Calculated properties

Ca1 Pd5 Sc4 (#123), (110) surface, thickness t = 4.7 Å
functional: PBEsol
surface energy: 1.18 J/m²

Cd1 F1 H1 O1, (010) surface slab, approximately 11 Å thick, indexed in the ordered unit cell, with Cl on the outermost F sites
functional: r2SCAN
electron affinity: 5.13 eV

MgGa3 (Pm-3m), Pb substituting for Ga, 1 in 24
functional: HSE06
remark: doubtful: the cells may differ in a second way, such as a distortion that only some of them made, so their differences needn't come from the stated change
density of states within about 0.4 eV of the Fermi level: 0.333 states/eV per atom

calcium hydride iodide (#129), two-dimensional structure, 1-layer
functional: TASK
calculated band gap: 5.16 eV